DFT results

At the optB86b-vdW level, S substituting for As in In3AlN3As (P3m1) (1 in 4) (remark: doubtful: it includes the strain energy of another functional's geometry) shows a substitution energy of -1.77 eV.

At the SCAN+rVV10 level, the point defect As_Se in Cd2ZnSeTe2 (Cm) (1 in every 6 substituted) (remark: doubtful: it includes the strain energy of another functional's geometry) shows a substitution energy of 1.88 eV.

At the SevenNet-0 (machine-learned potential) level, the point defect In_Ga in CdGaNO (Pca21) (1 in every 8 substituted) shows a substitution energy of 1.28 eV.

At the HSE06 level, Al substituting for In in Hf2Nb2In (I4/mmm) (1 in 5) shows a substitution energy of -0.09 eV.

At the MACE-MPA-0 (machine-learned potential) level, the point defect W_Hf in HfFe4Al (F-43m) (1 in every 4 substituted) shows a substitution energy of 1.50 eV.

At the MACE-MPA-0 (machine-learned potential) level, the point defect Pb_Sb in RbLi2SbBr6 (R-3) (1 in every 4 substituted) shows a substitution energy of -0.38 eV.

At the optPBE-vdW level, Te substituting for Cu in T′-La2CuO4 (I4/mmm) (1 in 5) (remark: doubtful: it includes the strain energy of another functional's geometry) shows a substitution energy of 0.28 eV.

At the mBEEF level, the point defect Br_S (site 2 of 3) in SnPtS3Te (P3m1) (1 in every 12 substituted) (remark: doubtful: it includes the strain energy of another functional's geometry) shows a substitution energy of 1.04 eV.

At the PET-OMat-S (machine-learned potential) level, the point defect W_Ga in zinc-blende gallium(III) nitride (1 in every 16 substituted) shows a substitution energy of 3.74 eV.

At the PBEsol level, the point defect Al_Co in Sc2CoGa (P4/mmm) (1 in every 8 substituted) shows a substitution energy of -0.09 eV.

According to SevenNet-l3i5 (machine-learned potential), the point defect As_S (site 4 of 4) in Hf2SnS4Se2 (P3m1) (1 in every 16 substituted) (remark: doubtful: it includes the strain energy of another functional's geometry) has a substitution energy of 2.33 eV.

According to SevenNet-l3i5+D3(BJ) (machine-learned potential), the point defect Cl_S (site 3 of 3) in WMoS3Se (Pmc21) (1 in every 12 substituted) has a substitution energy of 0.23 eV.

According to LDA, Cd substituting for Ga (site 1 of 3) in In2Ga5Sb7 (I-4m2) (1 in 10) (remark: doubtful: it includes the strain energy of another functional's geometry) has a substitution energy of 0.71 eV.

At the LDA level, the point defect Sn_Ga (site 5 of 5) in ScGa5Al2N8 (Cm) (1 in every 10 substituted) (remark: doubtful: it includes the strain energy of another functional's geometry) shows a substitution energy of 2.81 eV.

According to HSE06, In substituting for Sc in ScTe2 (C2/m) (1 in 10) (remark: doubtful: the cells may differ in a second way, such as a distortion that only some of them made, so their differences needn't come from the stated change) has a substitution energy of 3.04 eV.

According to PET-OMat-S (machine-learned potential), the point defect Ti_V in Cu3Au-type VPt3 (1 in every 8 substituted) has a substitution energy of -1.56 eV.

At the PBEsol level, the point defect Br_Te (next to 3 K, 1 Sc and 2 Y) in K2YScTe4 (P2/m) (1 in every 16 substituted) shows a substitution energy of -0.46 eV.

At the PET-MAD-S 1.6 (machine-learned potential) level, the point defect Tl_Hg in Ag2HgGeTe4 (I-4) (1 in every 4 substituted) shows a substitution energy of 0.09 eV.

According to PBEsol, the point defect Ta_Sc in ScVFe4 (F-43m) (1 in every 4 substituted) (remark: doubtful) has a substitution energy of 0.06 eV.

According to SevenNet-0 (machine-learned potential), the point defect Ge_Ga (next to 1 Ga, 5 Hf and 3 Zn) in Hf3ZnGa3 (C2/m) (1 in every 18 substituted) has a substitution energy of 0.04 eV.

At the r2SCAN level, the point defect Cu_Ti in baddeleyite-type titania (P21/c) (1 in every 8 substituted) shows a substitution energy of 10.20 eV.

According to r2SCAN, the point defect In_Sn (next to 5 S and 1 Te) in Sn4S6SeTe (Cm) (1 in every 8 substituted) has a substitution energy of 0.13 eV.

At the r2SCAN level, Br substituting for F in Rb2ScAgF6 (I4/mmm) (1 in 18) shows a substitution energy of 2.84 eV.

According to SevenNet-0 (machine-learned potential), In substituting for Pd (11-fold site) in Pd5AuAs (P4/mmm) (1 in 20) has a substitution energy of -0.38 eV.